Calculated properties

* near-interface O vacancy complexed with 2 F atoms at Si₄O₅N₂/Si(001), depth in a-Si₄O₅N₂ = 0.6 Å, relative to interface 1: HISS (remark: one site in one model; its depth differs with its charge; not checked against measurements) binding energy of 2 F relative to free atoms (positive = bound), in charge state 0 before and after 11.69 eV, binding energy vs. 2 free F atoms (bound if > 0), Fermi energy at the valence-band maximum of Si 11.69 eV, binding energy relative to 2 free F atoms (positive if bound), Fermi level at mid-gap of Si 11.69 eV, Eb relative to 2 isolated F atoms (Eb > 0 if bound), EF at the conduction band minimum of Si 11.69 eV
* missing nitrogen atom with 2 added fluorine atoms near the interface of Si₃N₄ with the polar faces of GaN, 1.4 Å inside GaN from interface 1, Si₃N₄/GaN on the (0001) Ga face: HSE (remark: one site in one model; the defect moves or rebonds away from this site; not checked against measurements) binding energy of 2 F relative to free atoms (positive = bound), in charge state +1 before and after 8.59 eV, binding energy of 2 F relative to free atoms (positive = bound), in charge state 0 before and after 8.26 eV, dissociation energy into 2 free F atoms, Fermi level at the VBM of GaN 7.70 eV, binding energy of 2 F atoms with respect to free atoms, positive for bound, Fermi level at the middle of the GaN band gap 8.59 eV
* an O vacancy with added 2 F near the interface of orthorhombic Hf0.5Zr0.5O2(100) on amorphous Al2O3, 0.0 Å into the amorphous Al2O3 from interface 1: HSE (remark: one site in one model; includes a wider rearrangement of the stack; not checked against measurements) binding energy of 2 F relative to free atoms (positive = bound), in charge state +1 before and after 8.36 eV